Computed values

* anatase-phase TiO2 with tungsten substituting for 2 of the titanium atoms and 1 titanium vacancy in 16 formula units, lowest arrangement found, stress-free, space group C2, the ideal anatase cell's axes a ≤ b: PBEsol (remark: not checked against measurements; includes local shifts around the defects) polar displacement parallel to a averaged over titanium sites 0.007 Å, mean Ti polar displacement ⟨ub⟩ 0.007 Å, avg. Ti polar shift ∥ c 0.000 Å, ionic polarization P_ion (nominal charges) 2.9 μC cm⁻²